Computed values

r²SCAN predicts that Al4PrSr [F-43m] has a formation enthalpy of -0.40 eV per atom.